Calculated properties

Compound & Symmetry & System & Method & Remark & ΔE_sub [eV] \\
\hline
BiAgBa & P63/mmc & Ba-site La, 1-in-8 replacement & r²SCAN+D3(BJ) & doubtful: it includes the strain energy of another functional's geometry & 0.6 \\
Al2Te2ClI & Cm & Al-site Si (next to 1 Cl), 1-in-12 replacement & DFT-LDA & doubtful: it includes the strain energy of another functional's geometry & 2.0 \\
NbRu2RhAl2 & P4mm & Au substituting for Ru (8-fold site), 1 in 8 & mBEEF & doubtful: it includes the strain energy of another functional's geometry & 0.5 \\
FeSi2 & P4/mmm & Si-site Ag, 1-in-16 replacement & MS-PBEl & doubtful: it includes the strain energy of another functional's geometry & 1.5 \\